First-principles data

Ba2SnP2Te (Pnma) was studied in DFT-HSE06, where its calculated band gap equals 0.76 eV.